## monoclinic HfO₂, substitutional gadolinium impurity at the hafnium site (Gd_Hf)
DD-RSH-CAM results
remark: 4f levels left out
(+1/-1) defect level above the top of the valence band: 1.48 eV
(+1/-1) defect level below the bottom of the conduction band: 5.39 eV